According to ωB97M-V/SMD//B3LYP-D4, the aqueous cleavage of the Si-N bond of Si(CH3)(OH)2-NHSiH3 (a cluster model of SiCN) by H2PO4⁻ (3 further explicit waters, etchant at 1 mol/L, associative path) (remark: this method missed its lab check) has an electronic energy of the reactant complex relative to the isolated reactants of -57.0 kJ/mol, an electronic energy of TS1 (Si–O bond formation) relative to the isolated reactants of -14.1 kJ/mol, an electronic energy of INT (adduct) relative to infinitely separated reactants of -58.7 kJ/mol, an electronic energy change from the isolated reactants to transition state 2 (Si-N bond dissociation) of -56.2 kJ/mol and a ΔE_elec of the product complex vs. separated reactants of -83.8 kJ/mol.